DFT results

r2SCAN+rVV10 run on bismuth selenobromide [Pnma] finished: m_e* = 0.37 m₀
r2SCAN run on NbV₆Mo₅ [Cmmm] finished: ħω_p (intraband, unscreened) = 6.71 eV, minimum principal-axis bare plasma energy ħω_p,min = 6.17 eV, lowest volume plasmon energy E_p = 11.19 eV, plasmonic figure of merit −ε′/ε″ at 633 nm = 0.02, absorptance averaged over the solar spectrum in the opaque limit = 33 %, visible light transmittance of a 10 nm film = 14 %
r2SCAN+rVV10 run on LaRhTe [F4̄3m] finished: calculated smallest same-k valence-to-conduction gap with SOC = 1.06 eV
r2SCAN run on CuAu8In2 [Immm] finished: real part ε_1 of the complex permittivity for 633 nm light = -13, imaginary part of the dielectric function at 633 nm = 8.2
r2SCAN run on NiAl₄ [C2/c] finished: Drude plasma energy ħΩ_p = 3.90 eV, √⟨v_F²⟩ = 5.13 ×10⁵ m/s, ρ_0λ product = 18.4 ×10⁻¹⁶ Ω m², ω_p,min = 3.44 eV, max. plasma freq. = 4.35 eV, ρλ along the most favorable axis = 14.9 ×10⁻¹⁶ Ω m²
r2SCAN run on LaPt₂In₇ [I4/mmm] finished: mean La Bader volume = 22.8 Å^3, mean Pt Bader volume = 25.9 Å^3, mean In Bader volume = 23.3 Å^3
r2SCAN+rVV10 run on C32H32N6O2 [P-1] finished: mean atomic volume = 9.2 A^3/atom
r2SCAN run on Ti₃Mn [P4/mmm] (remark: metallic, and in good metals electrons carry most of the heat) finished: bulk/shear modulus ratio = 2.75, longitudinal wave velocity = 6.02 km/s, transverse sound velocity = 2.98 km/s, average sound velocity = 3.35 km/s, Debye temperature = 401 K, κ_L,min = 1.1 W/(m K)
r2SCAN run on CaPd₆In [P6̄m2] finished: perceptual lightness L* = 81, CIELAB red-green coordinate a* = 1, CIELAB yellow-blue coordinate b* = 5, chroma C* = 5
HSE06 run on Zr₂Fe₃Ru [P6₃/mmc] finished: calculated bandgap = 0.00 eV
r2SCAN+rVV10 shifted to the HSE06 gap run on C₄H₁₀N₈O₆ [P1̄] finished: n (λ = 589 nm, E at 34° to b) = 1.46, principal refractive index at 589 nm (axis inclined 7° to c) = 2.02, refractive index for 589 nm light polarised at an angle of 40° to the a-axis = 2.11
r2SCAN run on RuIrZnGa [F4̄3m] finished: unsigned on-site spin magnetic moment (Ru, w/ SOC) = 0.00 Bohr magnetons, total spin mag. moment incl. SO coupling = 0.00 μB per formula unit